At the r2SCAN on HSE06 geometries level, a H–Al defect pair (H_i–Al_La) in hexagonal lanthanum(III) oxide (space group P-3m1) (charge 0, spin 1/2, about C1 symmetry, nucleus: La with 7 O at 2.33 to 2.75 Å, 3.86 Å from the atom with the most spin) (remark: this charge is never the stable one; the cell is far too small for this state; the isotropic part lacks core polarization) shows an isotropic ¹³⁹La hyperfine coupling a of 21.5 MHz and an axial ¹³⁹La hyperfine coupling b (A∥ = a + 2b) of -0.38 MHz.